{"formula": "monoclinic CeNbO4", "xc": "r2SCAN+U", "vibrational Helmholtz free energy at 50 K [meV/atom]": 63, "vibrational Helmholtz free energy at 100 K [meV/atom]": 61, "vibrational Helmholtz free energy at 200 K [meV/atom]": 51, "vibrational Helmholtz free energy at 298 K [meV/atom]": 32, "vibrational Helmholtz free energy at 600 K [meV/atom]": -61, "vibrational Helmholtz free energy at 1000 K [meV/atom]": -240}
{"formula": "BaNb7O9", "sg": "P4/mmm", "xc": "r2SCAN meta-GGA", "vibrational Helmholtz free energy at 50 K [meV/atom]": 60, "vibrational Helmholtz free energy at 100 K [meV/atom]": 58, "vibrational Helmholtz free energy at 200 K [meV/atom]": 49, "vibrational Helmholtz free energy at 298 K [meV/atom]": 32, "vibrational Helmholtz free energy at 600 K [meV/atom]": -58, "vibrational Helmholtz free energy at 1000 K [meV/atom]": -234}
{"formula": "monoclinic Cs2PaRbSe4", "sg": "No. 10", "xc": "r2SCAN+rVV10", "vibrational Helmholtz free energy at 50 K [meV/atom]": 16, "vibrational Helmholtz free energy at 100 K [meV/atom]": 7, "vibrational Helmholtz free energy at 200 K [meV/atom]": -25, "vibrational Helmholtz free energy at 298 K [meV/atom]": -70, "vibrational Helmholtz free energy at 600 K [meV/atom]": -250, "vibrational Helmholtz free energy at 1000 K [meV/atom]": -549}
{"formula": "trigonal Cl6MoNa3", "sg": "No. 163", "xc": "r2SCAN+U+rVV10", "vibrational Helmholtz free energy at 50 K [meV/atom]": 30, "vibrational Helmholtz free energy at 100 K [meV/atom]": 26, "vibrational Helmholtz free energy at 200 K [meV/atom]": 6, "vibrational Helmholtz free energy at 298 K [meV/atom]": -25, "vibrational Helmholtz free energy at 600 K [meV/atom]": -163, "vibrational Helmholtz free energy at 1000 K [meV/atom]": -406}
{"formula": "K6CuSi2O8", "sg": "P-1", "xc": "r2SCAN meta-GGA", "vibrational Helmholtz free energy at 50 K [meV/atom]": 61, "vibrational Helmholtz free energy at 100 K [meV/atom]": 58, "vibrational Helmholtz free energy at 200 K [meV/atom]": 44, "vibrational Helmholtz free energy at 298 K [meV/atom]": 23, "vibrational Helmholtz free energy at 600 K [meV/atom]": -81, "vibrational Helmholtz free energy at 1000 K [meV/atom]": -275}
{"formula": "InGa3N4", "sg": "Cm", "xc": "r2SCAN meta-GGA", "vibrational Helmholtz free energy at 50 K [meV/atom]": 73, "vibrational Helmholtz free energy at 100 K [meV/atom]": 72, "vibrational Helmholtz free energy at 200 K [meV/atom]": 64, "vibrational Helmholtz free energy at 298 K [meV/atom]": 49, "vibrational Helmholtz free energy at 600 K [meV/atom]": -31, "vibrational Helmholtz free energy at 1000 K [meV/atom]": -192}
{"formula": "tetragonal As4Ta5", "sg": "No. 87", "xc": "r2SCAN meta-GGA", "vibrational Helmholtz free energy at 50 K [meV/atom]": 30, "vibrational Helmholtz free energy at 100 K [meV/atom]": 27, "vibrational Helmholtz free energy at 200 K [meV/atom]": 9, "vibrational Helmholtz free energy at 298 K [meV/atom]": -21, "vibrational Helmholtz free energy at 600 K [meV/atom]": -153, "vibrational Helmholtz free energy at 1000 K [meV/atom]": -388}
{"formula": "cubic BiK3Te3", "sg": "No. 198", "xc": "r2SCAN+rVV10", "vibrational Helmholtz free energy at 50 K [meV/atom]": 14, "vibrational Helmholtz free energy at 100 K [meV/atom]": 5, "vibrational Helmholtz free energy at 200 K [meV/atom]": -28, "vibrational Helmholtz free energy at 298 K [meV/atom]": -74, "vibrational Helmholtz free energy at 600 K [meV/atom]": -259, "vibrational Helmholtz free energy at 1000 K [meV/atom]": -564}
{"formula": "orthorhombic Ba4O10PdTi2", "sg": "No. 64", "xc": "r2SCAN meta-GGA", "vibrational Helmholtz free energy at 50 K [meV/atom]": 56, "vibrational Helmholtz free energy at 100 K [meV/atom]": 54, "vibrational Helmholtz free energy at 200 K [meV/atom]": 41, "vibrational Helmholtz free energy at 298 K [meV/atom]": 20, "vibrational Helmholtz free energy at 600 K [meV/atom]": -82, "vibrational Helmholtz free energy at 1000 K [meV/atom]": -274}
{"formula": "K2MoO3S", "sg": "C2/m", "xc": "r2SCAN meta-GGA", "vibrational Helmholtz free energy at 50 K [meV/atom]": 51, "vibrational Helmholtz free energy at 100 K [meV/atom]": 46, "vibrational Helmholtz free energy at 200 K [meV/atom]": 28, "vibrational Helmholtz free energy at 298 K [meV/atom]": 1, "vibrational Helmholtz free energy at 600 K [meV/atom]": -122, "vibrational Helmholtz free energy at 1000 K [meV/atom]": -341}
{"formula": "triclinic GeK2Se3", "sg": "No. 2", "xc": "r2SCAN+rVV10", "vibrational Helmholtz free energy at 50 K [meV/atom]": 23, "vibrational Helmholtz free energy at 100 K [meV/atom]": 16, "vibrational Helmholtz free energy at 200 K [meV/atom]": -11, "vibrational Helmholtz free energy at 298 K [meV/atom]": -50, "vibrational Helmholtz free energy at 600 K [meV/atom]": -211, "vibrational Helmholtz free energy at 1000 K [meV/atom]": -484}
{"formula": "trigonal AsGaO6Sn", "sg": "No. 163", "xc": "r2SCAN meta-GGA", "vibrational Helmholtz free energy at 50 K [meV/atom]": 79, "vibrational Helmholtz free energy at 100 K [meV/atom]": 78, "vibrational Helmholtz free energy at 200 K [meV/atom]": 72, "vibrational Helmholtz free energy at 298 K [meV/atom]": 60, "vibrational Helmholtz free energy at 600 K [meV/atom]": -11, "vibrational Helmholtz free energy at 1000 K [meV/atom]": -158}